Relaxed structures from a DFT study of the aqueous cleavage of the Ge-N bond of Ge(OH)3-NHGeH3 (a cluster model of germanium oxynitride) by water; 3 further explicit waters

They can include metastable forms and fragments. Learned potentials proposed many of the starting structures.

The reactants' complex (2 Ge, 15 H, 1 N and 7 O atoms, singlet), relaxed in B3LYP-D4 in a continuum of water:
25
pbc="F F F"
O 0.986 -3.118 1.371
Ge 0.34 -1.551 0.799
O -0.868 -1.222 2.053
O 1.716 -0.422 0.828
N -0.403 -1.553 -0.881
Ge 0.624 -1.777 -2.454
O 0.992 1.993 -0.276
O -2.011 1.206 1.645
O -1.422 1.042 -1.079
O 0.177 2.851 2.217
H 1.586 -3.522 0.723
H -1.308 -0.337 1.926
H 1.507 0.443 0.395
H -1.134 0.085 -1.088
H 1.395 -3.11 -2.421
H -0.388 -1.751 -3.608
H 1.59 -0.587 -2.509
H 0.134 1.769 -0.715
H 1.537 2.435 -0.944
H -1.956 1.227 0.664
H -1.294 1.818 1.934
H -1.914 1.192 -1.9
H -1.223 -2.169 -0.897
H 0.58 2.63 1.345
H 0.754 2.428 2.871

The products' complex (2 Ge, 15 H, 1 N and 7 O atoms, singlet), relaxed in B3LYP-D4 in a continuum of water:
25
pbc="F F F"
O -0.215 -1.739 1.058
Ge -1.441 -0.435 1.085
O -1.493 0.565 -0.312
O -2.905 -1.422 1.415
N 0.551 -0.196 -1.925
Ge 0.254 -1.995 -2.614
O 1.307 1.838 1.786
O 2.155 -0.388 0.474
O -1.122 0.608 2.536
O -0.185 2.854 -0.302
H 0.679 -1.367 0.874
H -0.29 0.129 -1.35
H 1.355 -0.184 -1.273
H 0.725 0.482 -2.673
H 0.699 -1.934 -4.076
H 1.13 -2.893 -1.743
H -1.245 -2.23 -2.433
H 0.875 2.319 1.039
H 0.538 1.427 2.239
H -3.713 -0.884 1.4
H 1.957 0.444 0.982
H -1.134 0.094 3.36
H 3.037 -0.672 0.754
H -0.777 3.565 -0.015
H -0.744 2.015 -0.284

An intermediate (2 Ge, 15 H, 1 N and 7 O atoms, singlet), relaxed in B3LYP-D4 in a continuum of water:
25
pbc="F F F"
O -2.276 -0.796 -1.176
Ge -0.684 -0.821 -0.312
O -1.172 -2.142 0.93
O 0.668 -1.796 -1.048
N -0.123 0.672 -1.603
Ge -0.848 2.448 -1.347
O -0.31 0.356 1.014
O -1.044 -1.084 3.384
O 2.185 1.466 0.993
O 3.146 -0.463 -0.819
H -2.903 -1.4 -0.749
H -1.538 -2.941 0.523
H 0.721 -2.663 -0.615
H -0.351 0.355 -2.552
H 0.133 3.16 -0.415
H -2.239 2.265 -0.741
H -0.893 3.075 -2.746
H 1.267 1.099 1.027
H -0.504 -0.009 1.904
H -1.15 -1.686 2.607
H -0.275 -1.425 3.865
H 0.9 0.741 -1.578
H 2.082 2.333 0.571
H 2.881 0.248 -0.194
H 2.326 -0.992 -0.923

An intermediate (2 Ge, 15 H, 1 N and 7 O atoms, singlet), relaxed in B3LYP-D4 in a continuum of water:
25
pbc="F F F"
O -0.989 -1.582 -1.412
Ge -0.308 -0.988 0.143
O -0.962 -1.631 1.691
O 1.003 0.198 0.159
N 1.016 -2.501 0.099
Ge 2.56 -2.331 -1.069
O 0.402 2.708 0.213
O -1.79 0.432 0.181
O -1.266 2.222 -1.666
O -1.29 2.197 2.065
H -1.774 -1.084 -1.687
H -1.753 -1.152 1.983
H 0.757 1.195 0.18
H 0.509 -3.36 -0.142
H 3.017 -3.771 -1.329
H 2.052 -1.63 -2.328
H 3.577 -1.516 -0.272
H -0.563 2.56 -1.001
H 1.151 3.319 0.215
H -1.707 1.074 -0.597
H -1.692 1.032 0.989
H -1.923 2.929 -1.742
H 1.359 -2.648 1.056
H -0.842 1.816 2.835
H -0.545 2.509 1.436
